Simulation summary

Within r2SCAN+rVV10, InCrF₃ (space group P3₁21, no. 152) is found to have a net magnetic moment of 0.8 μB/atom.
Within hybrid DFT (HSE06), K₃AuO₂ (space group Pnnm, no. 58) is found to have a net magnetic moment of 0.0 μB/atom.
AlSbO₄ (space group P4̄2₁m, no. 113) was studied in r2SCANh, where its net magnetic moment equals 0.0 μB/atom.
Within HSEsol, Cs₂Cu₂TiS₄ (space group P4₂/mcm, no. 132) is found to have a net magnetic moment of 0.0 μB/atom.
SrFe2O4 (space group P21/m) was studied in r2SCAN+U, where its net magnetic moment equals 0.0 μB/atom.
Ca₂LaMn₂O₇ (space group I4mm, no. 107) was studied in r2SCAN+U (remark: the magnetic order is undecided), where its net magnetic moment equals 0.6 μB/atom.
Within r2SCAN+rVV10, CsLaTe2 (space group R-3m) is found to have a net magnetic moment of 0.0 μB/atom.
Within r2SCAN+rVV10, K2InCl3 (space group Cmmm) is found to have a net magnetic moment of 0.0 μB/atom.